DFT results

Q: What does r2SCAN+rVV10 give for a gain peak (mostly the antisymmetric stretch of H bonded to two Si) in the infrared difference spectrum (after less before, reacting groups only, field normal to the surface, 20 cm-1 line width) of the step SiH2CH3* → SiH* + CH4(g) (at two bonded surface atoms (Si-SiH2CH3 and Si-H)) on otherwise hydrogen-covered silicon (110) face (computational cell 1.3 nm² in area) (remark: not checked against measurements; this method's intensities are noisy on Si and Ge, and weak ones by twofold or more; the product may have lower forms)?
A: The increase in IIR per cell, reported as one line of the same peak amplitude is 57 km/mol.

Task: estimate the RPBE//rev-vdW-DF2 result for Al(CH3)3 adsorbed on Al-terminated θ-CuAl2(001) precovered with 2.2 acac per nm² (1.83 nm² cell, acac: acetylacetonate) (remark: the same calculation in rev-vdW-DF2 missed its lab check on clean surfaces; the layer has a lower arrangement that the search missed).
Answer: ΔE_ads (negative for stable adsorption) 0.33 eV

Q: What does ωB97X-D3(BJ) give for gaseous Ni(CO)2(NCMe)⁻ (doublet, anion of: (acetonitrile)dicarbonylnickel)?
A: The centre-to-ligand Ni–C distance is 1.751 angstrom, the interatomic distance d(Ni-N) is 1.876 angstrom, the θ_C-Ni-C is 117 ° and the C-Ni-N bond angle is 122 °.

Task: estimate the scalar-relativistic PBE0 result for a pair of neutral Ar and Ni atoms in vacuum (lowest electronic state found, head-on collision, vs. center-of-mass energy) (remark: not checked against measurements).
Answer: minimum approach distance at an energy of 1000 eV 0.4943 angstrom and minimum approach distance at an energy of 3000 eV 0.3298 angstrom